DFT results

| compound | symmetry | functional | result |
|---|---|---|---|
| Ru4Ca3Si4 | I-43m | r²SCAN | interband ε2 (0.5 eV) 54; interband ε2 (0.75 eV) 48; interband ε2 (1 eV) 51; interband ε2 (1.25 eV) 30; interband ε2 (1.5 eV) 18; interband ε2 (2 eV) 9.9 |
| In3Ag8La | P3m1 | r²SCAN | unscreened plasma energy of free electrons 3.48 eV; lowest plasmon 9.61 eV; plasmonic quality −ε1/ε2 at 633 nm 1.0; sunlight absorbed by an opaque piece 25 %; daylight through a 10 nm film 24 %; width of hyperbolic range 0.00 eV |
| TiSc3Ag3Se8 | R-3m | r2SCAN shifted to the HSE06 gap | computed onset above band gap 0.18 eV; onset of direct absorption at 10 per μm 1.76 eV; direct absorption at 589 nm 15 per μm; efficiency of an ideal solar cell 0.5 μm thick by direct absorption 27.9 % |
| C14H18Br2N2S2 | P-1 | r2SCAN+rVV10 | energy above hull 215 meV/atom; cohesive energy 4.50 eV/atom; density 1.84 g/cm³ |
| CuAg2Na2Cl6 | C2/m | HSE06 | sizes of the largest moments within atomic spheres (Cu) 0.68 μB |
| AuFe2Y5 | I4/mcm | r²SCAN | computed band gap 0.00 eV |
| BaFe2P4O14 | C2/c | r2SCAN+U | mean Bader basin volume (Ba) 24.3 Å³; mean Bader basin volume (Fe) 7.6 Å³; mean Bader basin volume (P) 2.8 Å³; mean Bader basin volume (O) 15.2 Å³ |
| Hf5S8 | C2/m | r²SCAN | states at Fermi level with spin-orbit coupling 0.31 per eV per atom; cohesive energy with spin-orbit coupling 5.86 eV/atom |
| YPdZn | Cmcm | r²SCAN | absorption of a small sphere in water (400 to 700 nm) 29 μm²/μm³; absorption of a small sphere in water (700 to 1350 nm) 4.8 μm²/μm³ |
| Ni2Y2B2CN | P4mm | r²SCAN | states at the Fermi level 0.39 per eV per atom |
| Ca2O2F5 | Cmmm | r²SCAN | mean electron mass 5.50 m_e |
| PdC10N2H10Cl2 | P-1 | HSE06 | computed least direct gap 4.11 eV; computed band gap with spin-orbit coupling 4.03 eV |
| Sr4Bi2N | Cmmm | r2SCAN+rVV10 | field gradient Vzz (Bi) 34.6 ×10²¹ V/m²; field gradient's asymmetry (Bi) 0.06; quadrupole coupling size (Bi) 353 MHz; highest NQR line (Bi) 58.8 MHz; field gradient Vzz (N) -1.39 ×10²¹ V/m²; field gradient's asymmetry (N) 0.41 |
| NbMn2Sr3O9 | P-3m1 | r2SCAN+U | electron mass (in the ab plane) 0.79 m_e; electron mass (along c) 1.1 m_e |
| Li2Pd(OH)6 | P-3 | HSE06 | computed least direct gap 3.92 eV; computed band gap with spin-orbit coupling 3.87 eV |
| InZn2Au6 | C2/m | r²SCAN | absorption of a small sphere in water (400 to 700 nm) 17 μm²/μm³; absorption of a small sphere in water (700 to 1350 nm) 1.9 μm²/μm³ |